Simulation summary

C vacancy near the interface of SiO2 on 4H-SiC(11-20), interface 2, 5.3 Å deep in SiC (4H polytype), site with Si coordination number 4 by r2SCAN (remark: one site in one model; the same calculation in HSE06 missed its lab check) => +2/+1 trap level above the valence band edge of 4H-SiC 1.12 eV, +1/0 trap level above the valence band edge of 4H-SiC 1.31 eV, 0/-2 trap level above the valence band edge of 4H-SiC 2.35 eV